Simulation summary

## gas-phase electron-impact dissociative ionization CoF4 + e⁻ → F⁺ + CoF3 + 2e⁻
CCSD(T)//ωB97X-D3(BJ) results
remark: not checked against measurements; some of this molecule's thresholds have a large triples correction
thermochemical threshold at 0 K: 19.04 eV

## oxygen vacancy with incorporated chlorine near the interface between amorphous HfO2 and the amorphous In2O3 beneath it, depth in a-HfO2 = 2.0 Å, relative to interface 1
HSE06 results
remark: one site in one model
total spin magnetic moment (q = +3): 0.00 μB
distance from the Cl atom to its nearest bonded neighbor, Hf, in the +3 charge state: 2.525 Å
IAO atomic charge of Cl for the defect in charge state +3: -0.18 e

## silanol-terminated SiO2(101) in the α-cristobalite structure, αOH = 4.9 OH/nm² (single silanols only), reaction O-HfI3* + H2S → O-HfI2(SH)* + HI (co-reactant's ligand exchange; following O-H* + HfI4 → O-HfI3* + HI; the grafted Hf is bonded to one O and one OH of the surface), 1.63 nm² surface cell
transition-state theory on rev-vdW-DF2//r2SCAN+rVV10 results
remark: r2SCAN+rVV10 missed its lab check on barriers; the products lie above the transition state
common logarithm of the barrier-crossing frequency per free site, in s⁻¹, from the gas at 1 Torr and 100 °C: -3.7
common logarithm of the barrier-crossing frequency per free site, in s⁻¹, from the gas at 1 Torr and 200 °C: -2.7
common logarithm of the barrier-crossing frequency per free site, in s⁻¹, from the gas at 1 Torr and 300 °C: -2.0
common logarithm of the barrier-crossing frequency per free site, in s⁻¹, from the gas at 1 Torr and 400 °C: -1.5
log10 k_ads→TS (k in s⁻¹) at 100 °C: 0.1
log10 k_ads→TS (k in s⁻¹) at 200 °C: 2.5

## gas-phase reaction Si(CH3)3(OCH3) + Si(NH2)(OSiH3)3 → Si(CH3)3(NHSi(OSiH3)3) + CH3OH, second reactant: a molecular model of an amino group on oxide; surface modeled: silicon oxynitride
ωB97X-D3(BJ) results
distance between the Si and O atoms of the reacting bond in the first reactant: 1.66 Å
MBO(Si–O) for the reacting bond in the first reactant: 1.12
atomic charge of Si in the first reactant from Hirshfeld population analysis: 0.43 e
R_H–N (reacting bond in reactant 2): 1.01 Å
H–N Mayer bond order in the second reactant (reacting bond): 0.93

## a-InGaZnO (In:Ga:Zn = 2:1:2), 14 Ga atoms, defect-free, melt-quenched sample 2
LAK on r2SCAN geometries results
remark: such values missed their lab check; a learned potential made the glass
mean absolute C_Q(⁷¹Ga) (all sites): 17.3 MHz
⟨abs(C_Q)⟩ of ⁷¹Ga over the 7 sites with 4 Ga–O bonds each: 15.5 MHz
⟨abs(C_Q)⟩ of ⁷¹Ga over the 7 sites with 5 Ga–O bonds each: 19.0 MHz

## bare (100) face of TiN, Al atom (bonded to O and 2 C, and to N of the surface) of intact adsorbed AlMe2(OiPr), θ = 0.86 nm⁻²
PBEsol ΔSCF on r2SCAN+rVV10 geometries results
remark: its lab check passed, but had no case like this; its calibration, in a metal, may not carry over; the hole is probably overscreened in this small cell
Al 2p3/2 core-level binding energy relative to EF (calibrated against one experimental peak): 73.63 eV

## monoclinic zirconium dioxide (space group P21/c, monoclinic), tellurium on the oxygen site, O site type: 3 × Zr at mean 2.09 Å, spin polarization 0 μB at q = +2 and 1 μB at q = +1, metastable minimum used for q = +1
HISS results
remark: it has rearranged away from the named sites; one charge is never the lowest (negative U); from an extrapolated curve; such barriers missed their lab check, and real ones can be far lower
classical e⁻ capture barrier (CCD curve crossing, q_initial = +2): 0.06 eV

## V_O in a-In-Ga-O (In:Ga = 2:1), structure 7, 180 atoms per cell
HISS results
remark: a learned potential made the glass; not checked against measurements
(+2/0) charge transition level below the conduction band minimum, between the most stable site of each charge state: -0.47 eV

## a-InGaZnO (In:Ga:Zn = 1:2:1), O atom (bonded to 1 In, 1 Ga and 1 Zn at 1.84 to 2.14 Å), defect-free, melt-quenched sample 2
HSE06 on r2SCAN geometries results
remark: such values missed their lab check; a learned potential made the glass
¹⁷O quadrupolar coupling constant C_Q: 5.05 MHz

## reaction Mo((CH3)3CN)2(N(CH3)2)N* → Mo((CH3)3CN)2(N(CH3)2)* + N* on Mo/N-terminated β-Mo2N(001)
r2SCAN+rVV10//rev-vdW-DF2 results
remark: the same calculation in rev-vdW-DF2 missed its lab check; the program warned about an electronic state
Ea from the adsorbed reactant: 1.02 eV

## amorphous InGaZnO4 of low density (4.75 g/cm³), In atom (neighbours O at 1.99, 2.06, 2.14, 2.14 and 2.51 Å; nearest metal In at 3.13 Å; 2.62 Å from the defect) at interstitial H (charge 0; as H on metal; nearest metals Zn at 1.7 Å, In at 2.6 Å, In at 2.8 Å, In at 3.0 Å and Ga at 3.2 Å)
HSE06 on r2SCAN geometries results
remark: a learned potential made the glass; the structure isn't a minimum in HSE06; this form is never the stable one in HSE06
s-orbital spin population in the atom's PAW sphere: -0.004 electrons
p-electron spin moment of the atom within its PAW sphere: -0.004 electrons
d contribution to the atomic spin moment inside the PAW sphere: 0.002 electrons

## the reaction CH* → C* + H* on Mo(321)
harmonic transition-state theory on r2SCAN+rVV10//rev-vdW-DF2 results
remark: the same calculation in rev-vdW-DF2 missed its lab check on barriers
log10 of the forward rate constant in s⁻¹ at 200 °C: 5.8
log10 of the forward rate constant in s⁻¹ at 300 °C: 7.1
log10 of the forward rate constant in s⁻¹ at 400 °C: 8.0
log10(k_rev/s⁻¹) at 300 °C, per site at unit coverages: 4.4

## β-ZrF4(100), reaction Zr(CH3)* + 3 F* → Zr vacancy + ZrF3(CH3)(g) at a top Zr atom (originally bonded to 6 F), 1.54 nm² cell
HSE06-D3(BJ)//r2SCAN+rVV10 results
remark: not checked against measurements
E_des(etch product): 3.10 eV

## orthorhombic CoW2B2 (space group Immm, orthorhombic)
TASK results
remark: not checked against measurements
G/A (ballistic) across (111): 0.730 ×10¹⁵ S/m²
orientation-averaged ballistic conductance per unit area: 0.707 ×10¹⁵ S/m²

## amorphous indium zinc oxide with an atomic In:Zn ratio of 1:1, O atom (neighbours Zn at 1.94 Å (which has 4 O), In at 2.09 Å (5 O), In at 2.24 Å (6 O), Zn at 2.27 Å (4 O); 1.68 Å from the defect) at an O vacancy (charge +2; the missing O was bonded to 1 In and 3 Zn; nearest metals Zn at 1.9 Å, In at 2.1 Å, Zn at 2.2 Å, Zn at 3.1 Å and Zn at 3.2 Å)
r2SCAN with a full core hole results
remark: such values missed their lab check; a learned potential made the glass
shift in the O K-edge absorption threshold with respect to the same atom without the defect: -0.52 eV
centre-of-gravity shift of the O K-edge absorption spectrum with respect to the same atom in the defect-free cell: -0.01 eV

## surface reaction CH3CH2CH2C(a) → CH3CH2CHC(a) + H(a) on the Si termination of TiSi(210) (unit cell axes b < c < a)
rev-vdW-DF2 results
transition-state C–H bond length for the bond being broken: 1.69 Å
imaginary frequency of the transition state (magnitude, rigid slab): 920 1/cm
net atomic Bader charges summed over the adsorbate in the transition state: -1.56 e
ΔZPE‡ (forward): -0.16 eV